DFT results

Compound; Space group; Case; Functional; Remark; Result
atomic O adsorbed on bare Co(0001); -; coverage 1.19 per nm²; vdW-DF2; -; shortest bond from adsorbate O to surface Co 1.89 Å
the gas-phase dissociation InBr3(py)⁻ → InBr2(py) + Br⁻; -; py: pyridine; ωB97M-V//ωB97X-D3(BJ); not checked against measurements; dissociation energy at 0 K 1.55 eV
gaseous 1-C4H8⁺; -; doublet, cation of: 1-butene; ωB97X-D3(BJ); -; "least positive Hirshfeld charge on one CH2 group 0.20 e; most positive Hirshfeld charge on one CH2 group 0.40 e; Hirshfeld charge on the CH group 0.27 e; Hirshfeld charge on the CH3 group 0.13 e; lowest Hirshfeld spin population on one CH2 group 0.13; highest Hirshfeld spin population on one CH2 group 0.56"
random fcc Ir0.75Rh0.25 alloy sheared on (111) by half of 1/6[11-2]; -; without segregation; r2SCAN; not checked against measurements; generalized stacking fault energy 656 mJ/m²
*CH3NCH2 → *CH3NCH + *H over Mo(321); -; -; harmonic transition-state theory on rev-vdW-DF2; this method missed its lab check on barriers; "log10 of the forward rate constant in s⁻¹ (200 °C) 9.3; log10 of the forward rate constant in s⁻¹ (300 °C) 10.0; log10 of the forward rate constant in s⁻¹ (400 °C) 10.5; log10 of the backward rate constant in s⁻¹ (300 °C, per site at unit coverages) 4.7; log10 of the reaction probability per collision from the gas (300 °C) 0.0"
the (21-34) twin boundary in WC-type WC; -; -; PBEsol + spin-orbit coupling + Landauer transport; the same calculation in r2SCAN missed its lab check on pure metals' clean boundaries; "specific resistance 8.19 fΩ m²; mean electron reflection probability 68.7 %; Landauer conductance per area 0.08395 ×10¹⁵ S/m²"
Br-terminated Si(111) with one Br per top-layer Si atom; -; "etch step (*Si)2SiBr2 → the surface without it + SiBr2(g) (SiBr2 leaving; once the site has reacted with 1 HBr), 1.15 nm² cell"; r²SCAN+rVV10; "not checked against measurements; includes the strain of a crowded layer; other bonds change too"; reaction energy (to the adsorbed products, before desorption) 0.38 eV
8-cation-layer rutile (P42/mnm) GeO2(100) slab in vacuum; -; bare; r²SCAN+rVV10; "not checked against measurements; the k-mesh can miss a band edge"; "ionisation energy (mean of both faces) 8.71 eV; electron affinity (mean of both faces) 6.03 eV; calculated band gap (counting any surface states) 2.68 eV"
A15 AlV3; -; -; rev-vdW-DF2; has imaginary modes; "shortest Al-V distance 2.671 Å; shortest V-V distance 2.389 Å"
Pca2_1 HfO2 (010) slab in vacuum (8 cation layers); -; polar axis c, with 2 H2O taken up on each face per 26 Å² cell; r²SCAN on r²SCAN+rVV10 geometries; the same calculation in r2SCAN+rVV10 missed its lab check; "surface energy (mean of both faces, relative to the crystal and free H2O at 0 K) -0.18 J/m²; energy change from the bare film (per H2O taken up, negative if favorable) -1.860 eV"
amorphous In-Ga-Zn oxide (In:Ga:Zn = 1:4:1); -; "Ga atom (neighbours O at 1.87, 1.94, 1.94, 1.97, 2.14 and 2.32 Å; nearest metal Ga at 2.90 Å; 4.03 Å from the defect) at interstitial H (charge 0; as a hydroxyl; nearest metals Ga at 2.1 Å, Ga at 2.4 Å, Zn at 2.4 Å, Ga at 2.6 Å and Ga at 3.3 Å)"; LAK on r²SCAN geometries; "not checked against measurements; a learned potential made the glass; it may ionize in a larger cell; the isotropic part lacks core polarization; this form is never the stable one in HSE06"; "isotropic ⁶⁹Ga hyperfine coupling 65.9 MHz; principal ⁶⁹Ga hyperfine value (smallest in size) 64.2 MHz; principal ⁶⁹Ga hyperfine value (middle in size) 64.5 MHz; principal ⁶⁹Ga hyperfine value (largest in size) 69.1 MHz"
gas-phase reaction Sc(acac)3 → Sc(acac)2 + acac; -; acac: acetylacetonato; a collision-limit estimate on ωB97M-V//PBE0-D3(BJ); "not checked against measurements; the functionals disagree widely"; "log10 of an upper bound on the high-pressure rate constant in s⁻¹ (200 °C) -34.0; log10 of an upper bound on the high-pressure rate constant in s⁻¹ (300 °C) -24.4; log10 of an upper bound on the high-pressure rate constant in s⁻¹ (400 °C) -17.7"
(Mg, Ti)-codoped w-AlN with Mg on 16.7% and Ti on 16.7% of cation sites; -; (0001) film at -3% biaxial strain, one quasi-random Al32Mg8Ti8N48 cell; PBEsol; the same calculation in r2SCAN+rVV10 missed its lab check; "optical permittivity perpendicular to c 5.39; optical permittivity along c 5.73"
gas-phase dissociative electron attachment e⁻ + SiBr(OMe)2 → SiBr(OMe)⁻ + OCH3; -; -; ωB97M-V//ωB97X-D3(BJ); not checked against measurements; thermochemical threshold energy at 0 K 2.19 eV
solid HfF4; C2/c; etch reaction HfF4(s) + 4 HBr(g) → HfBr4(g) + 4 HF(g); r²SCAN+rVV10; -; overall reaction energy per atom removed 3.48 eV
fluorinated α-Al2O3(0001), with 10.2 F per nm²; -; reaction Al(OCH3)2* + F* → Al vacancy + AlF(OCH3)2(g) at a top Al atom (originally bonded to 3 F and 3 O), in a rebuilt form of the surface, 1.37 nm² cell; HSE06-D3(BJ)//r²SCAN+rVV10; "not checked against measurements; the starting site has a lower form; the surface has many rebuilt forms, and lower ones may exist"; desorption energy of the etch product 6.31 eV
alpha-N4Si3; -; substitutional Ir impurity at the Si site (Ir(Si)), on the 6c site with 4 N neighbours at a mean 1.74 Å; HSE06; -; "zero phonon line (hole capture at charge -1) 3.20 eV; relaxation energy (hole capture at charge -1) 0.81 eV; mean phonon energy (hole capture at charge -1) 86 meV; lower bound on the Huang Rhys factor (hole capture at charge -1) 9.4; classical barrier to nonradiative capture (hole capture at charge -1) 1.79 eV; emission peak if radiative (hole capture at charge -1) 2.40 eV"
monoclinic O2Zr; -; Si–vacancy complex (Si(Zr)–V(O)), charge +2, on the O site with 4 Zr at 2.15 to 2.27 Å and the O site with 3 Zr at 2.05 to 2.16 Å, atom: O with 1 Si at 1.70 Å and 2 Zr at 2.17 to 2.69 Å, part of the defect; r²SCAN ΔSCF; such values missed their lab check; "core-level O 1s binding-energy shift (relative to the mean over O's sites in the perfect crystal) 1.19 eV; initial-state part of the O 1s shift (relative to the mean over O's sites in the perfect crystal) 0.93 eV; final-state (screening) part of the O 1s shift (relative to the mean over O's sites in the perfect crystal) 0.26 eV"
gas-phase reaction Ga(thd)3 → Ga(thd)2 + thd; -; thd: 2,2,6,6-tetramethyl-3,5-heptanedionato; a collision-limit estimate on ωB97M-V//PBE0-D3(BJ); not checked against measurements; "log10 of an upper bound on the high-pressure rate constant in s⁻¹ (200 °C) -26.7; log10 of an upper bound on the high-pressure rate constant in s⁻¹ (300 °C) -18.1; log10 of an upper bound on the high-pressure rate constant in s⁻¹ (400 °C) -12.0"
otherwise H-covered 4H-SiC(0001); -; reaction H(g) + CH3* → CH4(g) (abstraction by a radical) at a surface Si atom, a neighbouring Si bears H, 0.98 nm² cell; transition-state theory on HSE06-D3(BJ)//r²SCAN+rVV10; r2SCAN+rVV10 missed its lab check on barriers; "log10 of the rate of crossing the barrier in s⁻¹ (from the gas at 1 Torr, per free site, 1100 °C) 2.2; log10 of the rate of crossing the barrier in s⁻¹ (from the gas at 1 Torr, per free site, 1350 °C) 2.8; log10 of the rate of crossing the barrier in s⁻¹ (from the gas at 1 Torr, per free site, 1600 °C) 3.2"
the gas-phase dissociative electron attachment e⁻ + RhCl3 → RhCl2⁻ + Cl; -; -; r²SCAN-D4//ωB97X-D3(BJ); "not checked against measurements; a ground state's spin is unsure"; thermochemical threshold energy at 0 K -0.87 eV
TiCl2(NH2)⁻ + Cl dissociation channel of electron attachment to an isolated TiCl3(NH2) molecule; -; -; ωB97M-V//ωB97X-D3(BJ); "not checked against measurements; unsure, as CCSD(T) disagrees"; thermochemical threshold energy at 0 K 2.48 eV
(0001) surface of α-quartz (SiO2) with 9.7 geminal silanol groups per nm²; -; "C atom (in C11H25HfN3; bonded to H, 2 C and Hf; one of 5 alike) of reacted HfCp(NMe2)3 (turned into C11H25HfN3 (with H2 from the slab, on O)), coverage 0.70 per nm²"; r²SCAN on r²SCAN+rVV10 geometries; other products may be lower; "Bader charge of C (ground state) -0.10 e; Bader charge of C (with the core hole, counting its charge) -1.29 e; adsorbate's gain of Bader electrons with the core hole (which overstates the charge transfer) 0.11; range of the initial-state C 1s shifts over the like atoms (highest less lowest) 0.26 eV"
e + W(CO)3(NH3) → NH3 + W(CO)3+ + 2e (dissociative ionization, gas phase); -; -; B2GP-PLYP-D3(BJ)//ωB97X-D3(BJ); not checked against measurements; thermochemical threshold energy at 0 K 9.90 eV
scandium-doped GaN, hexagonal BN-like polymorph with planarity enforced, 25% cation-site doping; -; clamped to the wurtzite phase's (0001) plane at +3% biaxial strain, one quasi-random Ga36Sc12N48 cell; PBEsol; not checked against measurements; "lattice constant a 3.366 Å; lattice constant c 4.662 Å"
pristine GaN(10-10); -; "Cl atom (in Cl2MoO2; bonded to Mo) of reacted MoO2Cl2 (split into ClMoO2 (on Ga and N) and Cl (on Ga)), coverage 1.01 per nm²"; r²SCAN ΔSCF on r²SCAN+rVV10 geometries; "its lab check passed, but had no case like this; other products may be lower; less sure, as electrons probably drifted into a level that the hole pulls down"; core-level Cl 2p3/2 binding energy (from the vacuum level of the adsorbate-free surface, calibrated to one measured line) 204.10 eV
interstitial H in amorphous InGaZnO4; -; mean over sites; r2SCAN; "a learned potential made the glass; not checked against measurements"; lowest single-hop barrier (charge +1, the proton moves to another O) 0.66 eV
gas-phase reaction AsH2(iBu) → AsH + isobutane; -; -; ωB97M-V//PBE0-D3(BJ); "not checked against measurements; the products need a change of spin"; "activation enthalpy at 298 K (one step) 195.7 kJ/mol; Gibbs energy of activation at 298 K and 1 bar (one step) 196 kJ/mol; Gibbs energy of activation at 500 K and 1 bar (one step) 197 kJ/mol; Gibbs energy of activation at 700 K and 1 bar (one step) 198 kJ/mol"
V_O in amorphous In-Zn-O (In:Zn = 2:1 at. ratio); -; 168-atom sample no. 6; r²SCAN + transition-state theory; "a learned potential made the glass; not checked against measurements"; "activation energy of the defect's diffusivity (charge +2, 100 to 400 °C) 0.92 eV; log10 of the diffusivity's Arrhenius prefactor in cm²/s (charge +2, 100 to 400 °C) -1.1"
gas-phase reaction Si(OCH3)3(CH2CH2CH3) + Si(NH2)4 → Si(NH2)3(NHSi(OCH3)2(CH2CH2CH3)) + CH3OH; -; "second reactant: a molecular model of an amino group; surface modeled: silicon nitride"; ωB97M-V//ωB97X-D3(BJ); not checked against measurements; activation enthalpy at 298 K (from separated reactants, singlet path) 105.0 kJ/mol
bare Ru(0001) surface; -; "reaction [C2H3O2]* + HfCl4 → Cl* + [C2H3O2]HfCl3* at a full inhibitor layer of acetic acid (bound by AcOH → C2H3O2* + ½ H2; 7.6 per nm²), less one molecule per cell,, 1.57 nm² cell, gas at 10 Pa"; transition-state theory on rev-vdW-DF2//r²SCAN+rVV10; "not checked against measurements; a higher saddle may lie on the way; with estimated vibrations"; "Arrhenius activation energy of the reaction from the adsorbed state (250 °C) 0.59 eV; log10 of the rate constant of the reaction from the adsorbed state in s⁻¹ (250 °C) 7.5; log10 of the reverse rate constant in s⁻¹ (250 °C) 1.3; log10 of the forward rate per site in s⁻¹, ignoring the reverse reaction (250 °C) 1.3"
interstitial O in non-crystalline Ga-Zn oxide of metal ratio Ga:Zn = 5:1; -; at a site where it rests at charge 0 as a peroxide ion, with O bonded to Ga at 2.06 Å, Ga at 2.07 Å, and O bonded to Ga at 1.93 Å, Ga at 2.06 Å; HISS; "a learned potential made the glass; not checked against measurements, and a related check on crystals missed; a single hole may be bound too weakly; one site in one model"; effective correlation energy U -1.40 eV